Calculated properties

At the HSE06+D3(BJ) level, interstitially incorporated H close to where an amorphous SiO₂ film meets a single layer of MoS₂ (host a-SiO₂, depth from interface 2: 5.1 Å, bonded neighbors: 1 O at q = +1, 1 Si at q = -1) (remark: one site in one model; its depth differs with its charge; this method missed its lab check) shows a CTL (+1/-1) referenced to the VBM of single-layer MoS₂ of 1.90 eV, a (+1/-1) transition level below the conduction band minimum of monolayer MoS₂ of 0.22 eV, a thermodynamic charge-state transition energy (+1/-1) measured from the valence band top of amorphous SiO₂ of 4.64 eV and a trap depth below the conduction band of amorphous SiO₂, +1/-1 transition of 2.83 eV.